According to r2SCAN+rVV10, ordered AgIn0.5Ga0.5Se2 [No. 82] has a shear modulus of 13 GPa and a Young's modulus of 37 GPa.
At the r2SCAN level, Nb3Tc [No. 123] shows a shear modulus of 85 GPa and a Young's modulus of 225 GPa.
At the r2SCAN level, Ga3Sb3Sc10 [No. 189] shows a shear modulus of 58 GPa and a Young's modulus of 141 GPa.
At the r2SCAN level, C4HfNb2U [No. 160] shows a shear modulus of 157 GPa and a Young's modulus of 384 GPa.